Simulation summary

In the lab, undoped MoO3 (Pnma) shows a band gap of 2.9 eV (crystalline). With r2SCAN, we obtain for a neutral oxygen monovacancy (VO) (next to 1 Mo) in MoO3 (#52) (32-site supercell) a theoretical largest energy gap near the Fermi level of 1.655 eV and a theoretical E_LUMO − E_HOMO of 0.000 eV.